Compound & Symmetry & Case & Functional & Remark & Result \\
\hline
Y–Ti co-doped polar o-phase HfO$_2$ (Pca2_1) with Y on 12.5% and Ti on 6.25% of cation sites, compensated by vacancies on 3.12% of O sites & - & zero stress, single Hf$_{26}$Y$_4$Ti$_2$O$_{62}$ SQS, single domain, axis 1 ∥ long axis, axis 3 ∥ P (fluorite reference) & LDA & not checked against measurements; the polar phase is strongly distorted & elastic stiffness C$_{11}$ 376 GPa; elastic stiffness C$_{22}$ 405 GPa; elastic stiffness C$_{33}$ 403 GPa; elastic stiffness C$_{23}$ 141 GPa; elastic stiffness C$_{13}$ 123 GPa; elastic stiffness C$_{12}$ 158 GPa \\
Si(GeH$_3$)(OH)$_2$-H + HF (Si-H cleavage in water, SiGe cluster model) & - & 3 extra explicit H2O, [etchant] = 1 M, associative pathway & r²SCAN-D4/SMD//B3LYP-D4 & this method missed its lab check & ΔG‡(25 °C, largest rise from reactants or any earlier minimum) 46.0 kJ/mol; log10 of the Eyring rate constant per bond (s⁻¹) at 25 °C and 1 M etchant 4.7 \\
α-cristobalite SiO2(101) with 4.9 single silanols per nm² & - & reaction O-Hf(NEtMe)3* + OH → O-Hf(NEtMe)2(NMeCHMe)* + H2O (hydrogen abstraction by a radical; following O-H* + Hf(NEtMe)4 → O-Hf(NEtMe)3* + HNEtMe; the grafted Hf is bonded to one O and one OH of the surface), 1.63 nm² cell & rev-vdW-DF2//r²SCAN+rVV10 & not checked against measurements & energy of reaction between isolated reactants and isolated products -1.47 eV \\
a-In-Ga-O (cation ratio In:Ga = 1:1) & - & Ga atom (bonded to 5 O at 1.80 to 2.21 Å), sample 4, generated by quenching, no defect introduced & HSE06 on r²SCAN geometries & such values missed their lab check; a learned potential made the glass & ⁷¹Ga quadrupole coupling constant (C_Q) 27.7 MHz \\
gaseous SnMe2(OH)2 & - & name: dihydroxodimethyltin & CCSD(T)//ωB97X-D3(BJ) & not checked against measurements & vertical ionization energy 10.34 eV; adiabatic ionization energy (AIE) 9.75 eV; EA_adiab 0.00 eV; anion vertical electron detachment energy (VEDE) 1.56 eV \\
gas-phase reaction GeH3(NHtBu) → GeH2 + tBuNH2 & - & - & PBE0-D3(BJ) & - & imaginary frequency of the transition state (absolute value) 1503 cm⁻¹; transition-state Ge-H bond length (bond being broken) 1.628 Å; transition-state Ge-N bond length (bond being broken) 1.993 Å; transition-state N-H bond length (bond being formed) 1.470 Å \\
L10 VRh & - & r2SCAN lattice parameters and atomic positions & HSE06 & the lattice has imaginary phonons at 295 K in one or more functionals & average Fermi velocity 6.52 ×10⁵ m/s \\
CHC(ads) → C2(ads) + H(ads) on TiN(100) with mixed N/Ti termination & - & - & r²SCAN+rVV10//rev-vdW-DF2 & not checked against measurements & reaction energy with each species adsorbed separately 1.37 eV \\
the gas-phase ion-pair formation e⁻ + Ge(OH)(Me-amd) → Ge(OH)⁺ + Me-amd⁻ + e⁻ & - & Me-amd: N,N'-dimethylacetamidinato & B2GP-PLYP-D3(BJ)//ωB97X-D3(BJ) & not checked against measurements & 0 K thermochemical limit for the reaction 8.87 eV \\
gaseous SiOClBr⁻ & - & doublet, anion of: bromochlorooxosilicon & ωB97X-D3(BJ) & - & ω_1 (harmonic, 6 modes in ascending order) 131 cm⁻¹; ω_2 (harmonic, 6 modes in ascending order) 196 cm⁻¹; ω_3 (harmonic, 6 modes in ascending order) 269 cm⁻¹; ω_4 (harmonic, 6 modes in ascending order) 365 cm⁻¹; ω_5 (harmonic, 6 modes in ascending order) 439 cm⁻¹; ω_6 (harmonic, 6 modes in ascending order) 1146 cm⁻¹ \\
w-GaN:Sc with Sc at 41.7% of cation sites, filling adjacent (0001) cation layers successively & - & zero stress, Ga$_{28}$Sc$_{20}$N$_{48}$ supercell, homogeneous polarization switching via the layered hexagonal phase & r2SCAN & - & half the switched polarization along c 117.5 μC/cm² \\
electron-induced ion-pair dissociation of gaseous TiCl$_4$(PH$_3$) into PH$_3$⁺ and TiCl$_4$⁻ & - & - & B2GP-PLYP-D3(BJ)//ωB97X-D3(BJ) & not checked against measurements & 0 K thermochemical limit for the reaction 7.29 eV \\
ScPtZn & No. 63 & r2SCAN-relaxed structure, a < c < b & HSE06 & - & G/A (ballistic) across (111) 0.617 ×10¹⁵ S/m² \\
dissociation of adsorbed AlH$_3$F into adsorbed AlH$_3$ and F on Ru(0001) & - & - & harmonic transition-state theory on r²SCAN+rVV10//rev-vdW-DF2 & the same calculation in rev-vdW-DF2 missed its lab check on barriers & log10 of the forward rate constant in s⁻¹ at 200 °C -9.4; log10 of the forward rate constant in s⁻¹ at 300 °C -5.5; log10 of the forward rate constant in s⁻¹ at 400 °C -2.7; common logarithm of the rate constant of the back reaction in s⁻¹ per site, at 300 °C and unit coverages 11.3 \\
shorted KNbO$_3$ FeCAP (P4mm phase, (001) orientation) with SrO-terminated SrIrO$_3$(001) on both sides & - & 17 cation planes thick, ending in NbO2, cubic perovskite SrIrO3 strained to fit the film, abrupt single-domain model, planes counted from the interface that the polarization points away from & r²SCAN+rVV10 & not checked against measurements & layer-averaged cation Bader charge (cation layer 13) 2.85 e; layer-averaged cation Bader charge (cation layer 14) 0.83 e; layer-averaged cation Bader charge (cation layer 15) 2.85 e; layer-averaged cation Bader charge (cation layer 16) 0.83 e; layer-averaged cation Bader charge (cation layer 17) 2.80 e \\
CHCOH adsorbed on the Ir (211) facet & - & - & detailed balance with unit sticking on optB88-vdW//rev-vdW-DF2 & the same calculation in rev-vdW-DF2 missed its lab check on binding energies & log10 k$_{des}$ (s⁻¹) at 200 °C -22.2; log10 k$_{des}$ (s⁻¹) at 300 °C -15.1; log10 k$_{des}$ (s⁻¹) at 400 °C -10.1 \\
(0001) LaF$_3$ surface & - & reaction La(CH3)* + 2 F* → La vacancy + LaF2(CH3)(g) at a top La atom (originally bonded to 9 F), simulation cell with a 1.33 nm² cross-section parallel to the surface & HSE06-D3(BJ)//r²SCAN+rVV10 & not checked against measurements & desorption energy of the etching product 5.74 eV \\
gas-phase reaction Bi(NHtBu)3 → Bi(NHtBu)2 + NHtBu & - & - & ωB97M(2)//PBE0-D3(BJ) & not checked against measurements & bond strength as the dissociation enthalpy at T = 298 K 229.9 kJ/mol \\
GeSi$_3$ & No. 115 & interstitial arsenic, alloy with ordered site occupancies & G0W0 from r²SCAN + r²SCAN relaxation energies & a lower state may be missing; a charge may not be stable; not converged with the cell's size; not checked against measurements & transition level ε(1+/0) measured from the VBM 0.50 eV; transition level ε(0/1-) measured from the VBM 0.67 eV \\
AlMe3 adsorbed on fluorinated bixbyite Y2O3(111), with 3.1 bridging F per nm² & - & coverage 0.52 per nm², intact & RPA+rSE@PBEsol//r²SCAN+rVV10 & not checked against measurements; counts from the monomer, though the vapour can be largely dimers & adsorption energy (negative if bound) -2.43 eV \\
fluorine at the coincidence-lattice interface of rhodium (111) with the titanium-terminated (111) face of TiN & - & areal solute density 1/1.00 nm⁻², commensurate 16:13 surface cells, θ = 13.9°, ε(TiN) = -0.4%, -0.4% & PBEsol & the same calculation in r2SCAN missed its lab check; an idealized interface, with no sites tried inside the TiN; the conductor would break within itself first & Rice-Wang embrittlement energy per solute atom, signed negative for embrittlers and positive for cohesion enhancers, solute ending up on the Rh fracture surface -1.65 eV \\
monoclinic (P21/c) Hf0.5Zr0.5O2 with Sn on 37.5% of the cation sites & - & stress-free, one quasi-random Sn12Hf10Zr10O64 cell & r²SCAN+rVV10 & the monoclinic phase is strongly distorted & monoclinic angle β 95.2 deg; volume per cation 35.19 Å³ \\
bare Cu(111) versus β-Si$_3$N$_4$(0001) with 6.0 OH and 6.0 NH per nm² & - & initial uptake of dichlorobis(cyclopentadienyl)hafnium with no inhibitor, precursor partial pressure 10 Pa & transition-state theory on r²SCAN+rVV10 (no better than guessing on published processes) & this method missed its lab check on sticking probabilities; first steps on ideal surfaces, not a film's selectivity; the limits are for a further step that takes 1 s or no time; the slab has a lower form; this approach missed its lab check on selectivity; uptake on Cu(111) may be too high; uptake on hydroxylated Si3N4 may be too low & lower bound on log₁₀(r_Cu(111)/r_Si$_3$N$_4$) for hydroxylated Si$_3$N$_4$ at 150 °C 3.0; lower bound on log₁₀(r_Cu(111)/r_Si$_3$N$_4$) for hydroxylated Si$_3$N$_4$ at 250 °C 0.5; lower bound on log₁₀(r_Cu(111)/r_Si$_3$N$_4$) for hydroxylated Si$_3$N$_4$ at 350 °C 0.4; upper limit of lg of the ratio of uptake rates, Cu(111) over hydroxylated Si$_3$N$_4$, at 150 °C 6.1; upper limit of lg of the ratio of uptake rates, Cu(111) over hydroxylated Si$_3$N$_4$, at 250 °C 5.9; upper limit of lg of the ratio of uptake rates, Cu(111) over hydroxylated Si$_3$N$_4$, at 350 °C 5.5 \\
the gas-phase dissociation InOBr → InO + Br & - & - & PBE0-D3(BJ)//ωB97X-D3(BJ) & not checked against measurements & bond dissociation energy at 0 K 2.68 eV \\
near-interface O vacancy with added NH, for a-HfO$_2$ on a-InGa$_3$Zn$_2$O$_8$ & - & 0.2 Å into the a-HfO$_2$ from interface 1 & HSE06 & one site in one model; includes a wider rearrangement of the stack; a lower structure may be missing; the passivant doesn't stay bonded at the defect; not checked against measurements & BE relative to a free NH radical (positive = bound), charge state +2 initial and final 1.97 eV; energy released on binding a free NH radical with the Fermi level at the top of the amorphous InGa$_3$Zn$_2$O$_8$ valence band 7.50 eV; E$_{bind}$ relative to a free NH radical (E$_F$ = E$_V$ + E$_g$/2 in amorphous InGa$_3$Zn$_2$O$_8$, positive if exothermic) 4.64 eV \\
Ta-site Al in amorphous Ru$_{37}$Ta$_{37}$N$_{26}$ & - & site-averaged & PBEsol on r²SCAN geometries & not checked against measurements; a learned potential made the glass; only 2 sites gave a value & substitutional energy with respect to bulk aluminum and bulk tantalum 0.86 eV \\
InGaZnO$_4$ & No. 10 & nitrogen substituting for oxygen complexed with tin substituting for indium, no cation disorder, lowest-energy defect geometry at each charge & DD-r²SCAN & not checked against measurements & lowest eigenvalue of the elastic dipole tensor in charge state 0 (positive for lattice expansion) -1.8 eV; intermediate eigenvalue of the elastic dipole tensor in charge state 0 (positive for lattice expansion) -1.7 eV; maximum eigenvalue of the elastic dipole tensor P$_{ij}$ for q = 0 (positive = expansive) 1.3 eV \\
L12 LaPb$_3$ & No. 221 & r2SCAN lattice parameters and atomic positions & r²SCAN + SOC & - & average Fermi velocity 6.53 ×10⁵ m/s \\
hydroxylated monoclinic HfO2(-111), with 2.3 terminal OH and 2.3 bridging OH per nm² & - & band of the bend of OH bonded to two Hf (the lower in wavenumber of 2 such; 2 modes per cell) at the reacting site before the step O-H* + HfCl4 → O-HfCl3* + HCl, 1.3 nm² cell & r²SCAN+rVV10 & such values missed their lab check in r2SCAN+rVV10 & harmonic vibrational frequency of the band's lowest mode 925 cm⁻¹; highest harmonic frequency in the band 946 cm⁻¹ \\
reaction Co(iPr-amd)* → Co(CH3CH(CH3)NC(CH2)NCH(CH3)CH3)* + H* on Si-terminated CoSi2(111) & - & iPr-amd: N,N'-diisopropylacetamidinate & RPBE//rev-vdW-DF2 & - & E$_{TS}$ − E$_{IS}$, with the adsorbed reactant as initial state 1.98 eV \\
Al$_3$Sc & No. 221 & randomly distributed N interstitials, concentration of 5.8 per 100 host sites & r²SCAN on PBEsol geometries & - & Fermi-level DOS per atom 0.33 states/(eV atom) \\
net ALD reaction WF$_6$(g) + 7/4 Si$_2$H$_6$(g) → WSi$_2$(s) + 21/4 H$_2$(g) + 3/2 SiF$_4$(g) & - & - & RPBE//rev-vdW-DF2 & this method missed its lab check, putting depositions too far uphill & electronic reaction energy ΔE$_r$ -5.60 eV; ΔG$_{rxn}$ (200 °C, each gas at 1 bar) -7.59 eV; ΔG$_{rxn}$ (300 °C, each gas at 1 bar) -7.97 eV; ΔG$_{rxn}$ (400 °C, each gas at 1 bar) -8.35 eV \\